According to r2SCAN+rVV10, the ordered SrTe0.5S0.5(10-14) surface (R-3m, #166) has a surface energy of 0.5 J/m².

According to r2SCAN meta-GGA, the Ba24Ir(BO3)8P7(11-22) surface (P-3m1, #164) has a surface energy of 0.7 J/m².

At the r2SCAN meta-GGA level, the HfTa2Co2CuInSn2(01-12) surface (P3m1, #156) (no spin) (remark: may be polar) shows a surface energy of 2.2 J/m².

At the r2SCAN+rVV10 level, the ordered In0.5Ga0.5I2(011) surface (Pnna, #52) shows a surface energy of 0.1 J/m².

According to r2SCAN meta-GGA, the (01-12) surface of Ag2MgHf3Se8 (R-3m) has a surface energy of 0.5 J/m².

According to r2SCAN+rVV10, the HgZn2BeTe4(110) surface (P-42m, #111) has a surface energy of 0.4 J/m².

According to r2SCAN meta-GGA, the AgZnTe2(211) surface (I-42d, #122) has a surface energy of 0.2 J/m².

At the r2SCAN+rVV10 level, the Bi3InTe6(0001) surface (R3m, #160) shows a surface energy of 0.2 J/m².